[r²SCAN] α-Al2O3 (R-3c), Zr on Al's site next to Zr on Al's site, charge -2 (remark: such values missed their lab check, which had only other elements): initial-state chemical shift of the Al 2p binding energy with respect to the defect-free host, averaged over 2 atoms located 2.9 Å from the center of the defect = -0.96 eV, initial-state chemical shift of the aluminum 2p binding energy for one atom 3.2 Å from the centre of the defect, referenced to the perfect lattice = -1.12 eV, initial-state chemical shift of the Al 2p binding energy with respect to the defect-free host, averaged over 2 atoms located 3.7 Å from the center of the defect = -0.64 eV